When Cl₂ on dried a-SiO₂, free OH density 1.4 × 10¹⁴ cm⁻², with strained, exposed Si (0.69 intact molecules per nm²) is calculated with r2SCAN+rVV10 (remark: one small patch, and a learned potential made the glass; the surface is metastable, as it has a lower form), the deformation energy of the surface is 0.02 eV, the deformation energy of the adsorbate is 0.01 eV, the interaction energy of the deformed adsorbate and surface is -0.44 eV, the nonlocal dispersion term of the adsorption energy is -0.18 eV, the zero-point energy change on adsorption is 0.02 eV and the highest harmonic wavenumber of the adsorbate is 512 cm-1.
When AlMe2Cl adsorbed on amorphous Al2O3 with 7.2 F per nm² (0.90 intact molecules per nm²) is calculated with r2SCAN+rVV10 (remark: one small patch, and a learned potential made the glass; the surface is metastable, as it has a lower form; a bond of the surface opens), the deformation energy of the surface is 1.15 eV, the deformation energy of the adsorbate is 0.72 eV, the interaction energy of the deformed adsorbate and surface is -3.82 eV and the nonlocal dispersion term of the adsorption energy is -0.27 eV.
We ran r2SCAN+rVV10 on aniline adsorbed on fluorinated monoclinic HfO2(001), with 7.6 bridging F per nm² (0.95 intact molecules per nm²) (remark: one of several forms of this termination; the surface is metastable, as it has a lower form) and found that its deformation energy of the surface is 0.25 eV, its deformation energy of the adsorbate is 0.07 eV, its interaction energy of the deformed adsorbate and surface is -1.95 eV and its nonlocal dispersion term of the adsorption energy is -0.43 eV.
When BuNH2 adsorbed on Si(100)-(2×1), with one OH and one H on each dimer, and every OH on the same side of the row (0.85 intact molecules per nm²) is calculated with r2SCAN+rVV10, the deformation energy of the surface is 0.22 eV, the deformation energy of the adsorbate is 0.02 eV, the interaction energy of the deformed adsorbate and surface is -1.19 eV and the nonlocal dispersion term of the adsorption energy is -0.28 eV.